BaAu (space group Pnma, #62) (structure optimized with r2SCAN, axes chosen so that a > c > b) was studied in HSE06 + Boltzmann transport with a constant relaxation time (remark: the same calculation in r2SCAN missed its lab check on Hall coefficients for a constant mean free path; the mean Hall coefficient's sign depends on the scattering that is assumed), where its ordinary low-field Hall coefficient RH for B ∥ a at 295 K (negative for electrons) equals 4.29 ×10⁻¹⁰ m³/C, its ordinary Hall effect (OHE) coefficient in a weak b-axis magnetic field at 295 K (negative for electrons) equals -3.23 ×10⁻¹⁰ m³/C, its ordinary Hall resistivity per unit field ρH/B at 295 K for weak B along c (negative for electron-like conduction) equals 10.5 ×10⁻¹⁰ m³/C and its orientationally averaged weak-field ordinary Hall coefficient at 295 K equals 3.84 ×10⁻¹⁰ m³/C. Within r2SCAN + Boltzmann transport with a constant mean free path, SrPtIn2 (space group Cmcm, #63) (geometry optimized at the r²SCAN level, axis convention a < c < b) (remark: this method missed its lab check) is found to have an ordinary low-field Hall coefficient RH for B ∥ a at 295 K (negative for electrons) of -5.58 ×10⁻¹⁰ m³/C, an ordinary Hall effect (OHE) coefficient in a weak b-axis magnetic field at 295 K (negative for electrons) of 2.04 ×10⁻¹⁰ m³/C, an ordinary Hall resistivity per unit field ρH/B at 295 K for weak B along c (negative for electron-like conduction) of -2.36 ×10⁻¹⁰ m³/C and an orientationally averaged weak-field ordinary Hall coefficient at 295 K of -1.97 ×10⁻¹⁰ m³/C. Within HSE06 + Boltzmann transport with a constant mean free path, WPt2 (space group Immm, #71) (r2SCAN-relaxed structure, a < b < c) (remark: the same calculation in r2SCAN missed its lab check; so anisotropic that a polycrystal's value can lie far from the mean) is found to have an ordinary low-field Hall coefficient RH for B ∥ a at 295 K (negative for electrons) of 1.98 ×10⁻¹⁰ m³/C, an ordinary Hall effect (OHE) coefficient in a weak b-axis magnetic field at 295 K (negative for electrons) of 0.310 ×10⁻¹⁰ m³/C, an ordinary Hall resistivity per unit field ρH/B at 295 K for weak B along c (negative for electron-like conduction) of 1.43 ×10⁻¹⁰ m³/C and an orientationally averaged weak-field ordinary Hall coefficient at 295 K of 1.24 ×10⁻¹⁰ m³/C. Within r2SCAN + Boltzmann transport with a constant mean free path, ZrSi2-type HfSi2 (r²SCAN meta-GGA geometry, axes labelled b, a, c from longest to shortest) (remark: this method missed its lab check; so anisotropic that a polycrystal's value can lie far from the mean) is found to have an ordinary low-field Hall coefficient RH for B ∥ a at 295 K (negative for electrons) of -20.1 ×10⁻¹⁰ m³/C, an ordinary Hall effect (OHE) coefficient in a weak b-axis magnetic field at 295 K (negative for electrons) of -6.44 ×10⁻¹⁰ m³/C, an ordinary Hall resistivity per unit field ρH/B at 295 K for weak B along c (negative for electron-like conduction) of -21.7 ×10⁻¹⁰ m³/C and an orientationally averaged weak-field ordinary Hall coefficient at 295 K of -16.1 ×10⁻¹⁰ m³/C. Within r2SCAN + Boltzmann transport with a constant mean free path, AgCdSb (space group F-43m, #216) (relaxed using the r2SCAN functional) (remark: this method missed its lab check; without dispersion, so weakly bound layers or chains may lie too far apart; the mean Hall coefficient's sign depends on the scattering that is assumed; the bands' parts of the mean Hall coefficient nearly cancel, so unequal scattering could change even its sign) is found to have a low-field ordinary Hall constant at 295 K (positive if hole-like) of 0.798 ×10⁻¹⁰ m³/C. Within LAK + Boltzmann transport with a constant mean free path, BaRh2Ge2 (space group I4/mmm, #139) (relaxed using the r2SCAN functional) (remark: the same calculation in r2SCAN missed its lab check; the mean Hall coefficient's sign depends on the scattering that is assumed) is found to have an ordinary low-field Hall coefficient RH for B ∥ a at 295 K (negative for electrons) of 8.07 ×10⁻¹⁰ m³/C, an ordinary Hall resistivity per unit field ρH/B at 295 K for weak B along c (negative for electron-like conduction) of -18.2 ×10⁻¹⁰ m³/C and an orientationally averaged weak-field ordinary Hall coefficient at 295 K of -0.700 ×10⁻¹⁰ m³/C. Within r2SCAN + spin-orbit coupling + Boltzmann transport with a constant mean free path, LiGa (space group Fd-3m) (r2SCAN structure) (remark: the same calculation in r2SCAN missed its lab check; may not be converged) is found to have a low-field ordinary Hall constant at 295 K (positive if hole-like) of 6.53 ×10⁻¹⁰ m³/C. CsCl-type CaTl (space group Pm-3m, #221) was studied in r2SCAN + Boltzmann transport with electron-phonon scattering (remark: this method missed its lab check on Hall coefficients for a constant mean free path), where its low-field ordinary Hall constant at 295 K (positive if hole-like) equals 0.431 ×10⁻¹⁰ m³/C and its Hall mobility limited by electron-phonon scattering at T = 295 K equals 2.7 cm²/(V s). Within LAK + Boltzmann transport with a constant relaxation time, B82-Zr2Al (space group P63/mmc) (r2SCAN structure) (remark: the same calculation in r2SCAN missed its lab check on Hall coefficients for a constant mean free path; a component's sign depends on the scattering that is assumed) is found to have an ordinary low-field Hall coefficient RH for B ∥ a at 295 K (negative for electrons) of 0.629 ×10⁻¹⁰ m³/C, an ordinary Hall resistivity per unit field ρH/B at 295 K for weak B along c (negative for electron-like conduction) of 4.03 ×10⁻¹⁰ m³/C and an orientationally averaged weak-field ordinary Hall coefficient at 295 K of 1.76 ×10⁻¹⁰ m³/C. Within r2SCAN + spin-orbit coupling + Boltzmann transport with a constant relaxation time, La2C2Cl (space group C2/c, #15) (structure optimized with r2SCAN, axes chosen so that a > c > b) (remark: the same calculation in r2SCAN missed its lab check on Hall coefficients for a constant mean free path; the mean Hall coefficient's sign depends on the scattering that is assumed; so anisotropic that a polycrystal's value can lie far from the mean; numerically unsure, as it hardly conducts in one direction) is found to have an orientationally averaged weak-field ordinary Hall coefficient at 295 K of -7.38 ×10⁻¹⁰ m³/C. Within r2SCAN + Boltzmann transport with a constant relaxation time, Hf2Ge (space group I4/mcm, #140) (relaxed using the r2SCAN functional) (remark: this method missed its lab check on Hall coefficients for a constant mean free path; so anisotropic that a polycrystal's value can lie far from the mean) is found to have an ordinary low-field Hall coefficient RH for B ∥ a at 295 K (negative for electrons) of 3.26 ×10⁻¹⁰ m³/C, an ordinary Hall resistivity per unit field ρH/B at 295 K for weak B along c (negative for electron-like conduction) of 20.4 ×10⁻¹⁰ m³/C and an orientationally averaged weak-field ordinary Hall coefficient at 295 K of 8.96 ×10⁻¹⁰ m³/C. Cu2GeS3 (space group Imm2) (r2SCAN structure, axes a < c < b) was studied in r2SCAN + Boltzmann transport with a constant relaxation time (remark: this method missed its lab check on Hall coefficients for a constant mean free path; its Fermi surface is small, so slight doping could change this greatly; it has a gap, or nearly one, in some functional, so may be no metal; a component's sign depends on the scattering that is assumed; so anisotropic that a polycrystal's value can lie far from the mean), where its ordinary low-field Hall coefficient RH for B ∥ a at 295 K (negative for electrons) equals -1410 ×10⁻¹⁰ m³/C, its ordinary Hall effect (OHE) coefficient in a weak b-axis magnetic field at 295 K (negative for electrons) equals -307 ×10⁻¹⁰ m³/C, its ordinary Hall resistivity per unit field ρH/B at 295 K for weak B along c (negative for electron-like conduction) equals -1240 ×10⁻¹⁰ m³/C and its orientationally averaged weak-field ordinary Hall coefficient at 295 K equals -984 ×10⁻¹⁰ m³/C. ScAg4 (space group I4/m, #87) (relaxed using the r2SCAN functional) was studied in PBEsol + Boltzmann transport with a constant relaxation time (remark: the same calculation in r2SCAN missed its lab check on Hall coefficients for a constant mean free path; a component's sign depends on the scattering that is assumed), where its ordinary low-field Hall coefficient RH for B ∥ a at 295 K (negative for electrons) equals 0.458 ×10⁻¹⁰ m³/C, its ordinary Hall resistivity per unit field ρH/B at 295 K for weak B along c (negative for electron-like conduction) equals -0.975 ×10⁻¹⁰ m³/C and its orientationally averaged weak-field ordinary Hall coefficient at 295 K equals -0.020 ×10⁻¹⁰ m³/C. Within r2SCAN + Boltzmann transport with a constant mean free path, CuAu-type NbIr (relaxed using the r2SCAN functional) (remark: this method missed its lab check; the lattice has imaginary phonons at 295 K in one or more functionals) is found to have an ordinary low-field Hall coefficient RH for B ∥ a at 295 K (negative for electrons) of 0.907 ×10⁻¹⁰ m³/C, an ordinary Hall resistivity per unit field ρH/B at 295 K for weak B along c (negative for electron-like conduction) of 0.316 ×10⁻¹⁰ m³/C and an orientationally averaged weak-field ordinary Hall coefficient at 295 K of 0.710 ×10⁻¹⁰ m³/C. BaPd2As2 (space group P4/mmm) (r2SCAN structure) was studied in HSE06 + Boltzmann transport with a constant relaxation time (remark: the same calculation in r2SCAN missed its lab check on Hall coefficients for a constant mean free path), where its ordinary low-field Hall coefficient RH for B ∥ a at 295 K (negative for electrons) equals 3.44 ×10⁻¹⁰ m³/C, its ordinary Hall resistivity per unit field ρH/B at 295 K for weak B along c (negative for electron-like conduction) equals -0.495 ×10⁻¹⁰ m³/C and its orientationally averaged weak-field ordinary Hall coefficient at 295 K equals 2.13 ×10⁻¹⁰ m³/C. Heusler Cu2TiAl (relaxed using the r2SCAN functional) was studied in PBEsol + Boltzmann transport with a constant mean free path (remark: the same calculation in r2SCAN missed its lab check), where its low-field ordinary Hall constant at 295 K (positive if hole-like) equals -1.93 ×10⁻¹⁰ m³/C. YCoGa5 (space group P4/mmm, #123) (relaxed using the r2SCAN functional) was studied in PBEsol + Boltzmann transport with a constant relaxation time (remark: the same calculation in r2SCAN missed its lab check on Hall coefficients for a constant mean free path; the mean Hall coefficient's sign depends on the scattering that is assumed), where its ordinary low-field Hall coefficient RH for B ∥ a at 295 K (negative for electrons) equals 1.18 ×10⁻¹⁰ m³/C, its ordinary Hall resistivity per unit field ρH/B at 295 K for weak B along c (negative for electron-like conduction) equals -2.27 ×10⁻¹⁰ m³/C and its orientationally averaged weak-field ordinary Hall coefficient at 295 K equals 0.028 ×10⁻¹⁰ m³/C. LuRh3C (space group Pm-3m, #221) (relaxed using the r2SCAN functional) was studied in r2SCAN + Boltzmann transport with a constant relaxation time (remark: this method missed its lab check on Hall coefficients for a constant mean free path; the mean Hall coefficient's sign depends on the scattering that is assumed), where its low-field ordinary Hall constant at 295 K (positive if hole-like) equals 73.6 ×10⁻¹⁰ m³/C. TaRhGe (space group Pnma) (r2SCAN structure, axes b < a < c) was studied in LAK + Boltzmann transport with a constant mean free path (remark: the same calculation in r2SCAN missed its lab check; the mean Hall coefficient's sign depends on the scattering that is assumed), where its ordinary low-field Hall coefficient RH for B ∥ a at 295 K (negative for electrons) equals 24.8 ×10⁻¹⁰ m³/C, its ordinary Hall effect (OHE) coefficient in a weak b-axis magnetic field at 295 K (negative for electrons) equals 26.1 ×10⁻¹⁰ m³/C, its ordinary Hall resistivity per unit field ρH/B at 295 K for weak B along c (negative for electron-like conduction) equals -5.17 ×10⁻¹⁰ m³/C and its orientationally averaged weak-field ordinary Hall coefficient at 295 K equals 15.2 ×10⁻¹⁰ m³/C. Nb3Ru5B2 (space group P4/mbm, #127) (relaxed using the r2SCAN functional) was studied in HSE06 + Boltzmann transport with a constant mean free path (remark: the same calculation in r2SCAN missed its lab check; so anisotropic that a polycrystal's value can lie far from the mean), where its ordinary low-field Hall coefficient RH for B ∥ a at 295 K (negative for electrons) equals 7.03 ×10⁻¹⁰ m³/C, its ordinary Hall resistivity per unit field ρH/B at 295 K for weak B along c (negative for electron-like conduction) equals 102 ×10⁻¹⁰ m³/C and its orientationally averaged weak-field ordinary Hall coefficient at 295 K equals 38.6 ×10⁻¹⁰ m³/C. Within r2SCAN + Boltzmann transport with a constant mean free path, TaPt3 (space group Pmmn) (r2SCAN structure, axes a < c < b) (remark: this method missed its lab check; so anisotropic that a polycrystal's value can lie far from the mean) is found to have an ordinary low-field Hall coefficient RH for B ∥ a at 295 K (negative for electrons) of 3.40 ×10⁻¹⁰ m³/C, an ordinary Hall effect (OHE) coefficient in a weak b-axis magnetic field at 295 K (negative for electrons) of 1.56 ×10⁻¹⁰ m³/C, an ordinary Hall resistivity per unit field ρH/B at 295 K for weak B along c (negative for electron-like conduction) of 1.08 ×10⁻¹⁰ m³/C and an orientationally averaged weak-field ordinary Hall coefficient at 295 K of 2.01 ×10⁻¹⁰ m³/C. Within PBEsol + Boltzmann transport with a constant relaxation time, BaOs2P2 (space group I4/mmm, #139) (relaxed using the r2SCAN functional) (remark: the same calculation in r2SCAN missed its lab check on Hall coefficients for a constant mean free path; so anisotropic that a polycrystal's value can lie far from the mean) is found to have an ordinary low-field Hall coefficient RH for B ∥ a at 295 K (negative for electrons) of 3.14 ×10⁻¹⁰ m³/C, an ordinary Hall resistivity per unit field ρH/B at 295 K for weak B along c (negative for electron-like conduction) of -5.53 ×10⁻¹⁰ m³/C and an orientationally averaged weak-field ordinary Hall coefficient at 295 K of 0.252 ×10⁻¹⁰ m³/C. Within HSE06 + Boltzmann transport with a constant mean free path, YZn3 (space group Pnma, #62) (r2SCAN cell and atomic positions, with c > a > b) (remark: the same calculation in r2SCAN missed its lab check) is found to have an ordinary low-field Hall coefficient RH for B ∥ a at 295 K (negative for electrons) of 2.21 ×10⁻¹⁰ m³/C, an ordinary Hall effect (OHE) coefficient in a weak b-axis magnetic field at 295 K (negative for electrons) of 0.743 ×10⁻¹⁰ m³/C, an ordinary Hall resistivity per unit field ρH/B at 295 K for weak B along c (negative for electron-like conduction) of 5.70 ×10⁻¹⁰ m³/C and an orientationally averaged weak-field ordinary Hall coefficient at 295 K of 2.88 ×10⁻¹⁰ m³/C. kingstonite (Rh3S4) (space group C2/m) (r2SCAN structure, axes c < a < b) was studied in HSE06 + Boltzmann transport with a constant mean free path (remark: the same calculation in r2SCAN missed its lab check; the mean Hall coefficient's sign depends on the scattering that is assumed), where its orientationally averaged weak-field ordinary Hall coefficient at 295 K equals 3.03 ×10⁻¹⁰ m³/C.